| Formula | Symmetry | measured | Theory | Result |
|---|---|---|---|---|
| La4P2Br3 | P-3m1 | - | vdW-DF-cx | crystal density 5.37 g/cm3; signed distance to the hull of all other phases (positive above) 7 meV per atom; density of states at the Fermi energy 0.44 per eV per atom |
| wulfenite (PbMoO4) | I41/a | density 6.8 g/cm³ (wulfenite, given as specific gravity) | r2SCAN | crystal density 6.79 g/cm3; signed distance to the hull of all other phases (positive above) -87 meV per atom; energy of cohesion 5.28 eV atom⁻¹ |
| Pt₅Cu₂Sn | P4/mmm | - | r2SCAN | crystal density 17.07 g/cm3; signed distance to the hull of all other phases (positive above) 48 meV per atom; energy of cohesion 5.15 eV atom⁻¹; density of states at the Fermi energy 0.86 per eV per atom |
| Sn₃S₂Br₂ | C2/m | - | r2SCAN+rVV10 | crystal density 4.86 g/cm3; signed distance to the hull of all other phases (positive above) 40 meV per atom; energy of cohesion 3.40 eV atom⁻¹ |